Zn2NCl [R3m, rhombohedral], nanosheet, layer number N = 1 | PET-OMAD-S+D3(BJ) (machine-learned potential) | formation energy per atom -0.27 eV per atom
ZrAl3 [C2/m], Ti substituting for Zr, 1 in 8 | r2SCAN meta-GGA | substitution energy 0.47 eV